Simulation summary

When In2LiKS4 in I-42m, #121 (face: (0 0 1)) is calculated with a learned potential, on slabs that it relaxed and DFT didn't, the area-weighted surface energy of the Wulff shape (MLIP-relaxed slabs, no DFT relaxation) is 0.32 J m⁻², the Wulff area fraction of the main facet family from slabs relaxed with a machine-learning potential but not with DFT is 62 %, the flatness of the equilibrium crystal shape from slabs relaxed with a machine-learning potential rather than DFT is 1, the Wulff shape elongation (MLIP-relaxed slabs, no DFT relaxation) is 1.13, the sphericity of the equilibrium crystal shape from slabs relaxed with a machine-learning potential rather than DFT is 0.86 and the {001} contribution to the surface area of the equilibrium crystal shape (ECS), from slabs optimized with an ML potential rather than DFT is 25 %.
When hollandite-type Mn4KO8 is calculated with a learned potential, on slabs that it relaxed and DFT didn't, the area-weighted surface energy of the Wulff shape (MLIP-relaxed slabs, no DFT relaxation) is 0.74 J m⁻², the Wulff area fraction of the main facet family from slabs relaxed with a machine-learning potential but not with DFT is 45 %, the flatness of the equilibrium crystal shape from slabs relaxed with a machine-learning potential rather than DFT is 1, the Wulff shape elongation (MLIP-relaxed slabs, no DFT relaxation) is 1.95 and the sphericity of the equilibrium crystal shape from slabs relaxed with a machine-learning potential rather than DFT is 0.88.
We ran a learned potential, on slabs that it relaxed and DFT didn't on AuSr in Cmcm, #63 and found that its area-weighted surface energy of the Wulff shape (MLIP-relaxed slabs, no DFT relaxation) is 0.69 J m⁻², its Wulff area fraction of the main facet family from slabs relaxed with a machine-learning potential but not with DFT is 45 %, its flatness of the equilibrium crystal shape from slabs relaxed with a machine-learning potential rather than DFT is 1.12, its Wulff shape elongation (MLIP-relaxed slabs, no DFT relaxation) is 1.04 and its sphericity of the equilibrium crystal shape from slabs relaxed with a machine-learning potential rather than DFT is 0.92.
When GeTa2O6 in C2/c, #15 is calculated with a learned potential, on slabs that it relaxed and DFT didn't, the area-weighted surface energy of the Wulff shape (MLIP-relaxed slabs, no DFT relaxation) is 0.67 J m⁻², the Wulff area fraction of the main facet family from slabs relaxed with a machine-learning potential but not with DFT is 52 %, the flatness of the equilibrium crystal shape from slabs relaxed with a machine-learning potential rather than DFT is 2.25, the Wulff shape elongation (MLIP-relaxed slabs, no DFT relaxation) is 1.01 and the sphericity of the equilibrium crystal shape from slabs relaxed with a machine-learning potential rather than DFT is 0.81.
When LiNbO3-type FeScO3 in R3c is calculated with a learned potential, on slabs that it relaxed and DFT didn't, the area-weighted surface energy of the Wulff shape (MLIP-relaxed slabs, no DFT relaxation) is 1.66 J m⁻², the Wulff area fraction of the main facet family from slabs relaxed with a machine-learning potential but not with DFT is 46 %, the flatness of the equilibrium crystal shape from slabs relaxed with a machine-learning potential rather than DFT is 1.03, the Wulff shape elongation (MLIP-relaxed slabs, no DFT relaxation) is 1 and the sphericity of the equilibrium crystal shape from slabs relaxed with a machine-learning potential rather than DFT is 0.94.
We ran a learned potential, on slabs that it relaxed and DFT didn't on Hf3Sn2S8 in Pbam and found that its area-weighted surface energy of the Wulff shape (MLIP-relaxed slabs, no DFT relaxation) is 0.27 J m⁻², its Wulff area fraction of the main facet family from slabs relaxed with a machine-learning potential but not with DFT is 55 %, its flatness of the equilibrium crystal shape from slabs relaxed with a machine-learning potential rather than DFT is 1.09, its Wulff shape elongation (MLIP-relaxed slabs, no DFT relaxation) is 3.5 and its sphericity of the equilibrium crystal shape from slabs relaxed with a machine-learning potential rather than DFT is 0.76.
When Ag3VO4 in P-43n is calculated with a learned potential, on slabs that it relaxed and DFT didn't, the area-weighted surface energy of the Wulff shape (MLIP-relaxed slabs, no DFT relaxation) is 0.55 J m⁻², the Wulff area fraction of the main facet family from slabs relaxed with a machine-learning potential but not with DFT is 71 %, the flatness of the equilibrium crystal shape from slabs relaxed with a machine-learning potential rather than DFT is 1, the Wulff shape elongation (MLIP-relaxed slabs, no DFT relaxation) is 1 and the sphericity of the equilibrium crystal shape from slabs relaxed with a machine-learning potential rather than DFT is 0.94.
We ran a learned potential, on slabs that it relaxed and DFT didn't on Ruddlesden-Popper Fe2La2BaO7 and found that its area-weighted surface energy of the Wulff shape (MLIP-relaxed slabs, no DFT relaxation) is 1.32 J m⁻², its Wulff area fraction of the main facet family from slabs relaxed with a machine-learning potential but not with DFT is 25 %, its flatness of the equilibrium crystal shape from slabs relaxed with a machine-learning potential rather than DFT is 1.06, its Wulff shape elongation (MLIP-relaxed slabs, no DFT relaxation) is 1 and its sphericity of the equilibrium crystal shape from slabs relaxed with a machine-learning potential rather than DFT is 0.94.
When In2CsTe4 in C2/m, #12 is calculated with a learned potential, on slabs that it relaxed and DFT didn't, the area-weighted surface energy of the Wulff shape (MLIP-relaxed slabs, no DFT relaxation) is 0.23 J m⁻², the Wulff area fraction of the main facet family from slabs relaxed with a machine-learning potential but not with DFT is 34 %, the flatness of the equilibrium crystal shape from slabs relaxed with a machine-learning potential rather than DFT is 1.2, the Wulff shape elongation (MLIP-relaxed slabs, no DFT relaxation) is 1.68 and the sphericity of the equilibrium crystal shape from slabs relaxed with a machine-learning potential rather than DFT is 0.86.
When Mn2CsSe3 in Cmcm, #63 is calculated with a learned potential, on slabs that it relaxed and DFT didn't, the area-weighted surface energy of the Wulff shape (MLIP-relaxed slabs, no DFT relaxation) is 0.25 J m⁻², the Wulff area fraction of the main facet family from slabs relaxed with a machine-learning potential but not with DFT is 32 %, the flatness of the equilibrium crystal shape from slabs relaxed with a machine-learning potential rather than DFT is 1.09, the Wulff shape elongation (MLIP-relaxed slabs, no DFT relaxation) is 2.01 and the sphericity of the equilibrium crystal shape from slabs relaxed with a machine-learning potential rather than DFT is 0.88.
When Cu11Ba2Li4 in P-3m1, #164 is calculated with a learned potential, on slabs that it relaxed and DFT didn't, the area-weighted surface energy of the Wulff shape (MLIP-relaxed slabs, no DFT relaxation) is 0.46 J m⁻², the Wulff area fraction of the main facet family from slabs relaxed with a machine-learning potential but not with DFT is 67 %, the flatness of the equilibrium crystal shape from slabs relaxed with a machine-learning potential rather than DFT is 3.84, the Wulff shape elongation (MLIP-relaxed slabs, no DFT relaxation) is 1 and the sphericity of the equilibrium crystal shape from slabs relaxed with a machine-learning potential rather than DFT is 0.69.
We ran a learned potential, on slabs that it relaxed and DFT didn't on La3Sr2Ge3 in P6_3/mcm, #193 (face: (0 0 1)) and found that its area-weighted surface energy of the Wulff shape (MLIP-relaxed slabs, no DFT relaxation) is 0.85 J m⁻², its Wulff area fraction of the main facet family from slabs relaxed with a machine-learning potential but not with DFT is 41 %, its flatness of the equilibrium crystal shape from slabs relaxed with a machine-learning potential rather than DFT is 1.38, its Wulff shape elongation (MLIP-relaxed slabs, no DFT relaxation) is 1, its sphericity of the equilibrium crystal shape from slabs relaxed with a machine-learning potential rather than DFT is 0.95 and its {001} contribution to the surface area of the equilibrium crystal shape (ECS), from slabs optimized with an ML potential rather than DFT is 3 %.
When Ni2Ca3O6 in R-3c, #167 is calculated with a learned potential, on slabs that it relaxed and DFT didn't, the area-weighted surface energy of the Wulff shape (MLIP-relaxed slabs, no DFT relaxation) is 1.44 J m⁻², the Wulff area fraction of the main facet family from slabs relaxed with a machine-learning potential but not with DFT is 34 %, the flatness of the equilibrium crystal shape from slabs relaxed with a machine-learning potential rather than DFT is 1, the Wulff shape elongation (MLIP-relaxed slabs, no DFT relaxation) is 1.05 and the sphericity of the equilibrium crystal shape from slabs relaxed with a machine-learning potential rather than DFT is 0.95.
We ran a learned potential, on slabs that it relaxed and DFT didn't on AlZr2Ge2Sb in Cmcm, #63 and found that its area-weighted surface energy of the Wulff shape (MLIP-relaxed slabs, no DFT relaxation) is 1.38 J m⁻², its Wulff area fraction of the main facet family from slabs relaxed with a machine-learning potential but not with DFT is 33 %, its flatness of the equilibrium crystal shape from slabs relaxed with a machine-learning potential rather than DFT is 1.47, its Wulff shape elongation (MLIP-relaxed slabs, no DFT relaxation) is 1.05 and its sphericity of the equilibrium crystal shape from slabs relaxed with a machine-learning potential rather than DFT is 0.91.
We ran a learned potential, on slabs that it relaxed and DFT didn't on RbSi2O7As in P4_2/m, #84 and found that its area-weighted surface energy of the Wulff shape (MLIP-relaxed slabs, no DFT relaxation) is 0.34 J m⁻², its Wulff area fraction of the main facet family from slabs relaxed with a machine-learning potential but not with DFT is 90 %, its flatness of the equilibrium crystal shape from slabs relaxed with a machine-learning potential rather than DFT is 1, its Wulff shape elongation (MLIP-relaxed slabs, no DFT relaxation) is 4.97 and its sphericity of the equilibrium crystal shape from slabs relaxed with a machine-learning potential rather than DFT is 0.66.
We ran a learned potential, on slabs that it relaxed and DFT didn't on GaFe6Te2 in Cmcm, #63 and found that its area-weighted surface energy of the Wulff shape (MLIP-relaxed slabs, no DFT relaxation) is 0.75 J m⁻², its Wulff area fraction of the main facet family from slabs relaxed with a machine-learning potential but not with DFT is 72 %, its flatness of the equilibrium crystal shape from slabs relaxed with a machine-learning potential rather than DFT is 1.44, its Wulff shape elongation (MLIP-relaxed slabs, no DFT relaxation) is 1.62 and its sphericity of the equilibrium crystal shape from slabs relaxed with a machine-learning potential rather than DFT is 0.81.
We ran a learned potential, on slabs that it relaxed and DFT didn't on defect chalcopyrite cadmium indium telluride and found that its area-weighted surface energy of the Wulff shape (MLIP-relaxed slabs, no DFT relaxation) is 0.55 J m⁻², its Wulff area fraction of the main facet family from slabs relaxed with a machine-learning potential but not with DFT is 34 %, its flatness of the equilibrium crystal shape from slabs relaxed with a machine-learning potential rather than DFT is 1, its Wulff shape elongation (MLIP-relaxed slabs, no DFT relaxation) is 1.05 and its sphericity of the equilibrium crystal shape from slabs relaxed with a machine-learning potential rather than DFT is 0.96.
When hexagonal bismuth(III) phosphate in P3_121, #152 is calculated with a learned potential, on slabs that it relaxed and DFT didn't, the area-weighted surface energy of the Wulff shape (MLIP-relaxed slabs, no DFT relaxation) is 0.68 J m⁻², the Wulff area fraction of the main facet family from slabs relaxed with a machine-learning potential but not with DFT is 48 %, the flatness of the equilibrium crystal shape from slabs relaxed with a machine-learning potential rather than DFT is 1, the Wulff shape elongation (MLIP-relaxed slabs, no DFT relaxation) is 1.22 and the sphericity of the equilibrium crystal shape from slabs relaxed with a machine-learning potential rather than DFT is 0.91.
When Sr3Cu2F12 in Ia-3d is calculated with a learned potential, on slabs that it relaxed and DFT didn't, the area-weighted surface energy of the Wulff shape (MLIP-relaxed slabs, no DFT relaxation) is 0.46 J m⁻², the Wulff area fraction of the main facet family from slabs relaxed with a machine-learning potential but not with DFT is 84 %, the flatness of the equilibrium crystal shape from slabs relaxed with a machine-learning potential rather than DFT is 1, the Wulff shape elongation (MLIP-relaxed slabs, no DFT relaxation) is 1 and the sphericity of the equilibrium crystal shape from slabs relaxed with a machine-learning potential rather than DFT is 0.86.
We ran a learned potential, on slabs that it relaxed and DFT didn't on SrYSb in P4/nmm and found that its area-weighted surface energy of the Wulff shape (MLIP-relaxed slabs, no DFT relaxation) is 0.68 J m⁻², its Wulff area fraction of the main facet family from slabs relaxed with a machine-learning potential but not with DFT is 40 %, its flatness of the equilibrium crystal shape from slabs relaxed with a machine-learning potential rather than DFT is 1.6, its Wulff shape elongation (MLIP-relaxed slabs, no DFT relaxation) is 1 and its sphericity of the equilibrium crystal shape from slabs relaxed with a machine-learning potential rather than DFT is 0.88.
When Cu3TaLi4P4 in P-43m, #215 is calculated with a learned potential, on slabs that it relaxed and DFT didn't, the area-weighted surface energy of the Wulff shape (MLIP-relaxed slabs, no DFT relaxation) is 1.05 J m⁻², the Wulff area fraction of the main facet family from slabs relaxed with a machine-learning potential but not with DFT is 72 %, the flatness of the equilibrium crystal shape from slabs relaxed with a machine-learning potential rather than DFT is 1, the Wulff shape elongation (MLIP-relaxed slabs, no DFT relaxation) is 1 and the sphericity of the equilibrium crystal shape from slabs relaxed with a machine-learning potential rather than DFT is 0.92.
When Ca3Gd10Zr3S24 in P2/m is calculated with a learned potential, on slabs that it relaxed and DFT didn't, the area-weighted surface energy of the Wulff shape (MLIP-relaxed slabs, no DFT relaxation) is 0.58 J m⁻², the Wulff area fraction of the main facet family from slabs relaxed with a machine-learning potential but not with DFT is 39 %, the flatness of the equilibrium crystal shape from slabs relaxed with a machine-learning potential rather than DFT is 1.68, the Wulff shape elongation (MLIP-relaxed slabs, no DFT relaxation) is 1.13 and the sphericity of the equilibrium crystal shape from slabs relaxed with a machine-learning potential rather than DFT is 0.82.
When AlLiAs4 in F222, #22 is calculated with a learned potential, on slabs that it relaxed and DFT didn't, the area-weighted surface energy of the Wulff shape (MLIP-relaxed slabs, no DFT relaxation) is 0.70 J m⁻², the Wulff area fraction of the main facet family from slabs relaxed with a machine-learning potential but not with DFT is 31 %, the flatness of the equilibrium crystal shape from slabs relaxed with a machine-learning potential rather than DFT is 1.67, the Wulff shape elongation (MLIP-relaxed slabs, no DFT relaxation) is 1.14 and the sphericity of the equilibrium crystal shape from slabs relaxed with a machine-learning potential rather than DFT is 0.90.
When AlMg2LiTeSe2S in R-3m, #166 is calculated with a learned potential, on slabs that it relaxed and DFT didn't, the area-weighted surface energy of the Wulff shape (MLIP-relaxed slabs, no DFT relaxation) is 0.27 J m⁻², the Wulff area fraction of the main facet family from slabs relaxed with a machine-learning potential but not with DFT is 71 %, the flatness of the equilibrium crystal shape from slabs relaxed with a machine-learning potential rather than DFT is 4.39, the Wulff shape elongation (MLIP-relaxed slabs, no DFT relaxation) is 1 and the sphericity of the equilibrium crystal shape from slabs relaxed with a machine-learning potential rather than DFT is 0.64.
We ran a learned potential, on slabs that it relaxed and DFT didn't on IrLaK3O6 in R-3c, #167 and found that its area-weighted surface energy of the Wulff shape (MLIP-relaxed slabs, no DFT relaxation) is 0.54 J m⁻², its Wulff area fraction of the main facet family from slabs relaxed with a machine-learning potential but not with DFT is 70 %, its flatness of the equilibrium crystal shape from slabs relaxed with a machine-learning potential rather than DFT is 1, its Wulff shape elongation (MLIP-relaxed slabs, no DFT relaxation) is 2.71 and its sphericity of the equilibrium crystal shape from slabs relaxed with a machine-learning potential rather than DFT is 0.83.
We ran a learned potential, on slabs that it relaxed and DFT didn't on 1T-niobium(IV) telluride in P-3m1, #164 and found that its area-weighted surface energy of the Wulff shape (MLIP-relaxed slabs, no DFT relaxation) is 0.38 J m⁻², its Wulff area fraction of the main facet family from slabs relaxed with a machine-learning potential but not with DFT is 49 %, its flatness of the equilibrium crystal shape from slabs relaxed with a machine-learning potential rather than DFT is 2.47, its Wulff shape elongation (MLIP-relaxed slabs, no DFT relaxation) is 1 and its sphericity of the equilibrium crystal shape from slabs relaxed with a machine-learning potential rather than DFT is 0.79.
We ran a learned potential, on slabs that it relaxed and DFT didn't on TiKON in P4/nmm, #129 (face: (0 0 1)) and found that its area-weighted surface energy of the Wulff shape (MLIP-relaxed slabs, no DFT relaxation) is 0.59 J m⁻², its Wulff area fraction of the main facet family from slabs relaxed with a machine-learning potential but not with DFT is 64 %, its flatness of the equilibrium crystal shape from slabs relaxed with a machine-learning potential rather than DFT is 3.27, its Wulff shape elongation (MLIP-relaxed slabs, no DFT relaxation) is 1, its sphericity of the equilibrium crystal shape from slabs relaxed with a machine-learning potential rather than DFT is 0.70 and its {001} contribution to the surface area of the equilibrium crystal shape (ECS), from slabs optimized with an ML potential rather than DFT is 64 %.
When ZnAs2O4 (zinc metaarsenite) in Pnma, #62 is calculated with a learned potential, on slabs that it relaxed and DFT didn't, the area-weighted surface energy of the Wulff shape (MLIP-relaxed slabs, no DFT relaxation) is 0.42 J m⁻², the Wulff area fraction of the main facet family from slabs relaxed with a machine-learning potential but not with DFT is 45 %, the flatness of the equilibrium crystal shape from slabs relaxed with a machine-learning potential rather than DFT is 1.07, the Wulff shape elongation (MLIP-relaxed slabs, no DFT relaxation) is 1.96 and the sphericity of the equilibrium crystal shape from slabs relaxed with a machine-learning potential rather than DFT is 0.87.
When Al8Cu4Dy in I4/mmm, #139 (face: (0 0 1)) is calculated with a learned potential, on slabs that it relaxed and DFT didn't, the area-weighted surface energy of the Wulff shape (MLIP-relaxed slabs, no DFT relaxation) is 1.38 J m⁻², the Wulff area fraction of the main facet family from slabs relaxed with a machine-learning potential but not with DFT is 30 %, the flatness of the equilibrium crystal shape from slabs relaxed with a machine-learning potential rather than DFT is 1, the Wulff shape elongation (MLIP-relaxed slabs, no DFT relaxation) is 1.03, the sphericity of the equilibrium crystal shape from slabs relaxed with a machine-learning potential rather than DFT is 0.96 and the {001} contribution to the surface area of the equilibrium crystal shape (ECS), from slabs optimized with an ML potential rather than DFT is 2 %.
When NaZnSiO2(BO3) in I4 is calculated with a learned potential, on slabs that it relaxed and DFT didn't, the area-weighted surface energy of the Wulff shape (MLIP-relaxed slabs, no DFT relaxation) is 0.60 J m⁻², the Wulff area fraction of the main facet family from slabs relaxed with a machine-learning potential but not with DFT is 76 %, the flatness of the equilibrium crystal shape from slabs relaxed with a machine-learning potential rather than DFT is 1, the Wulff shape elongation (MLIP-relaxed slabs, no DFT relaxation) is 2.29 and the sphericity of the equilibrium crystal shape from slabs relaxed with a machine-learning potential rather than DFT is 0.80.
We ran a learned potential, on slabs that it relaxed and DFT didn't on NbLa6O12 in R-3, #148 and found that its area-weighted surface energy of the Wulff shape (MLIP-relaxed slabs, no DFT relaxation) is 0.77 J m⁻², its Wulff area fraction of the main facet family from slabs relaxed with a machine-learning potential but not with DFT is 74 %, its flatness of the equilibrium crystal shape from slabs relaxed with a machine-learning potential rather than DFT is 1, its Wulff shape elongation (MLIP-relaxed slabs, no DFT relaxation) is 1.22 and its sphericity of the equilibrium crystal shape from slabs relaxed with a machine-learning potential rather than DFT is 0.87.
When Nb3LaO9 in P6_3/m, #176 is calculated with a learned potential, on slabs that it relaxed and DFT didn't, the area-weighted surface energy of the Wulff shape (MLIP-relaxed slabs, no DFT relaxation) is 0.53 J m⁻², the Wulff area fraction of the main facet family from slabs relaxed with a machine-learning potential but not with DFT is 69 %, the flatness of the equilibrium crystal shape from slabs relaxed with a machine-learning potential rather than DFT is 1, the Wulff shape elongation (MLIP-relaxed slabs, no DFT relaxation) is 1.92 and the sphericity of the equilibrium crystal shape from slabs relaxed with a machine-learning potential rather than DFT is 0.88.